First-principles data

Sr<sub>3</sub>AsBrCl<sub>2</sub> (space group P4/mmm) by r²SCAN+rVV10 => shear modulus 22.9 GPa, Young's modulus 56.5 GPa, Poisson ratio 0.24, density 3.56 g/cm³, hydrostatic bulk modulus 35.6 GPa, universal anisotropy index 1.2
Sc3Co2In4 (space group P-6) by DFT (r2SCAN) => energy of formation -0.40 eV per atom
Na<sub>2</sub>HoIO<sub>6</sub> (space group P2<sub>1</sub>/c) by r²SCAN shifted to the HSE06 gap => refractive index at long wavelengths 1.79, electronic permittivity 3.22, refractive index at 589 nm 1.82, birefringence at long wavelengths 0.002, birefringence at 589 nm 0.002, Abbe number 45
La<sub>2</sub>NiGa<sub>10</sub> (space group I4/mmm) by DFT (r2SCAN) => mean Bader charge (La) 1.45 e, mean Bader charge (Ni) -0.55 e, mean Bader charge (Ga) -0.24 e
Sr<sub>2</sub>LaF<sub>7</sub> (space group P3m1) by DFT (r2SCAN) => mean Bader basin volume (Sr) 16.4 Å³, mean Bader basin volume (La) 16.8 Å³, mean Bader basin volume (F) 14.0 Å³
C<sub>8</sub>H<sub>19</sub>ClGaN (space group P-1) by r²SCAN+rVV10 => electrons per atom (filled shells, N 2p) 3.8, band centre from the valence band top (filled shells, N 2p) -4.11 eV, electrons per atom (filled shells, H 1s) 0.7, band centre from the valence band top (filled shells, H 1s) -4.55 eV, electrons per atom (filled shells, Ga 4s) 0.9, band centre from the valence band top (filled shells, Ga 4s) -5.51 eV
RbYbCoO<sub>3</sub> (space group Cmcm) by r²SCAN+U => sizes of spin moments (with spin-orbit coupling, Yb) 0.81 μB, sizes of spin moments (with spin-orbit coupling, Co) 2.38 μB
Nb<sub>6</sub>Mo<sub>5</sub>Cu (space group Immm) by DFT (r2SCAN) => permittivity at 633 nm (ε1) -9.7, permittivity at 633 nm (ε2) 32